Calculated properties

We ran r2SCAN+rVV10 on the band of the symmetric N-H stretch of weakly hydrogen-bonded NH2 bonded to Si (one mode per cell) at the reacting site after the step N-H* + Si(nPr)(OMe)3 → N-Si(nPr)(OMe)2* + MeOH on β-Si3N4(0001) surface terminated with 6.0 NH2 and 6.0 NH per nm² (lateral cell size 1.5 nm²) (remark: not checked against measurements; the product may have lower forms) and found that its infrared intensity I⊥ (per cell, field perpendicular to the surface plane) is 4.7 km/mol. When an ordered monolayer of the thiol C11H24OS (R-SH → RS* + H*, R = 11-hydroxyundecyl, H* on a surface anion) on bare GaN(10-10) (3.04 molecules per nm², 1 per cell) is calculated with rev-vdW-DF2, the number of gauche dihedrals in the tail chains is 0 per cell, the mean number of surface anchoring bonds is 1 per molecule and the molecule–substrate bond length d(S–Ga) is 2.25 Å. When the gas-phase ligand exchange Ti(CH3)2Cp2 + BH3 → TiH(CH3)Cp2 + BH2CH3 is calculated with transition-state theory with Eckart tunneling on r2SCAN-D4//ωB97X-D3(BJ) (remark: not checked against measurements; overstated, as the saddle lies below the reactants), the decadic logarithm of the reaction rate constant in cm³ per molecule per second at 100 °C in the high-pressure limit is -12.8, the decadic logarithm of the reaction rate constant in cm³ per molecule per second at 200 °C in the high-pressure limit is -13.0, the decadic logarithm of the reaction rate constant in cm³ per molecule per second at 300 °C in the high-pressure limit is -13.1 and the decadic logarithm of the reaction rate constant in cm³ per molecule per second at 400 °C in the high-pressure limit is -13.1. We ran HSE06 on a V_Si center in ZrSiO4 (I41/amd, no. 141) (charge 0, spin 1, about C1 symmetry, nucleus: O with 1 Si at 1.63 Å and 2 Zr at 2.16 to 2.24 Å, 3.32 Å from the atom with the most spin) (remark: a lower, rearranged state exists; the state is in doubt) and found that its principal component of A(¹⁷O) with the smallest absolute value is -0.17 MHz, its intermediate-magnitude principal value of the ¹⁷O hyperfine tensor is -0.18 MHz, its principal component of A(¹⁷O) with the largest absolute value is -4.20 MHz and its core contribution to the ¹⁷O Fermi contact term is 0.89 MHz. We ran r2SCAN+rVV10 on the etch step (*Si)(*SiH)2Si• + CF4(g) → (*Si)(*SiH)2SiF + CF3(g) (the dangling bond taking F from CF4) on Si(110):H (1 H per top Si) (periodic slab with a lateral area of 1.25 nm²) and found that its change in outward dipole moment per cell from the initial surface to the transition state is 0.13 e Å, its Hirshfeld charge on the reacting Si atom at the transition state is 0.08 e, its Hirshfeld charge on the reacting C atom at the transition state is 0.33 e, its Hirshfeld charge on the reacting F atom at the transition state is -0.16 e and its change in outward dipole moment per cell after the reaction step and removal of any gaseous product, relative to the surface before the step is -0.09 e Å. When an Y_Al-Ga_Al pair in α-Al2O3 (R-3c, no. 167) (charge -1, spin 1/2, about C1 symmetry, nucleus: O with 2 Al at 1.70 to 1.78 Å and 1 Y at 2.03 Å, 2.39 Å from the atom with the most spin) is calculated with HSE06 (remark: this charge is never the stable one), the PAW-sphere p spin population of the atom is 0.060 electrons. When the elementary step POF3* + * → PF2O* + F* on Rh(100) is calculated with rev-vdW-DF2 (remark: this method missed its lab check), the activation energy from the adsorbed reactant is 0.20 eV and the energy of the activated complex relative to the reactant in the gas phase is -0.62 eV. We ran optB88-vdW//rev-vdW-DF2 on adsorbed SiH3N(CH3)2 splitting into adsorbed N(CH3)2 and adsorbed SiH3 on the Si-terminated (111) facet of CoSi2, precovered with 3.6 CO nm⁻² (simulation cell of 1.12 nm² in the surface plane) (remark: the same calculation in rev-vdW-DF2 missed its lab check on clean surfaces' barriers; a lower path may have been missed) and found that its activation energy from the adsorbed reactant is 0.76 eV. When gaseous PtF6 (name: platinum hexafluoride) is calculated with G0W0@ωB97X-D3(BJ)//ωB97X-D3(BJ) (remark: not checked against measurements), the IE of occupied level 13, numbered from the top with degenerate levels merged is 19.6 eV, the IE of occupied level 14, numbered from the top with degenerate levels merged is 20.0 eV, the IE of occupied level 15, numbered from the top with degenerate levels merged is 20.3 eV, the IE of occupied level 16, numbered from the top with degenerate levels merged is 20.6 eV, the IE of occupied level 17, numbered from the top with degenerate levels merged is 20.9 eV and the IE of occupied level 18, numbered from the top with degenerate levels merged is 37.3 eV. When a free-standing (0001) nanofilm (thickness 1.31 nm) of TaSi2 (P6222, no. 180) (number of atomic layers N = 6) is calculated with PBEsol on rescaled r2SCAN geometries (remark: this method missed its lab check on elements' work functions), the work function is 4.26 eV. When the reaction Zr* + 4 F* + CF3COOH(g) → Zr vacancy + ZrF3(CF3COO)(g) + HF(g) at a top Zr atom (originally bonded to 6 F; already out on the surface, 6.4 Å from its lattice site) on m-ZrO2(-111) fluorinated to 18.0 F per nm² (surface: rebuilt, cell area: 1.33 nm²) is calculated with r2SCAN+rVV10 (remark: this method missed its lab check on which materials etch; the surface has many rebuilt forms, and lower ones may exist; the surface is metastable, as it has a lower form), the net reaction energy per atom removed is 2.79 eV. When the band of the torsion of CH3 bonded to N (the higher in wavenumber of 2 such; 6 modes per cell) at the reacting site after the step Ta(NMe2)5 → Ta(NMe2)4* + NMe2* on clean Ru(0001) (lateral cell size 1.0 nm²) is calculated with PBEsol (remark: such values missed their lab check in r2SCAN+rVV10; another conformer than in r2SCAN+rVV10; the product may have lower forms), the intensity-weighted mean harmonic frequency is 380 cm⁻¹. When NH3/Mo(110) with 2.3 EtCp nm⁻² preadsorbed (simulation cell of 1.75 nm² in the surface plane) is calculated with rev-vdW-DF2 (remark: this method missed its lab check on clean surfaces), the adsorption energy, with more negative values meaning stronger binding is -0.52 eV. When the reaction GeH3SiH3(g) + H* → GeH3* + SiH4(g) (exchange with a surface group; the molecule's Ge atom gives one of its own H atoms to the leaving group, and takes the surface's) at a surface Ge atom next to Si on hydrogen-terminated Si(001)-2×1 surface (periodic cell with a 2.36 nm² cross section) is calculated with HSE06-D3(BJ)//r2SCAN+rVV10 (remark: its k-points omit Γ, so the gap may be too wide), the calculated thin-slab Eg including surface states prior to reaction is 2.42 eV, the vacuum-referenced highest occupied level of the unreacted slab is -5.61 eV, the slab LUMO energy relative to vacuum before the reaction step is -3.20 eV, the calculated HOMO–LUMO gap of the thin slab after reaction (including surface states, any gaseous by-product removed) is 2.42 eV, the E_HOMO (slab, vs. vacuum, after reaction, any gas product removed) is -5.62 eV and the vacuum-referenced LUMO level of the slab after the step and desorption of any gaseous product is -3.20 eV. When Ca/Hf co-substituted wurtzite GaN with cation-site fractions of 8.33% Ca and 8.33% Hf ((0001) epitaxial film, biaxial strain of +2%, alloy modelled by one Ga40Ca4Hf4N48 SQS, spatially uniform P reversal passing through hexagonal BN-like layers) is calculated with LDA (remark: the same calculation in r2SCAN+rVV10 missed its lab check; real films switch at far lower fields), the forward-switching intrinsic Ec, from the steepest gradient of the energy–polarization path is 27.9 MV/cm and the Ec (intrinsic, max. path slope, backward) is 27.0 MV/cm. When S bound to the C vacancy in Mo2C (Pbcn, no. 60) (S adjacent to 6 Mo) is calculated with r²SCAN, the d_min(S-Mo) is 2.26 Å and the S offset from the closest perfect-lattice C position (a vacancy) is 0.03 Å.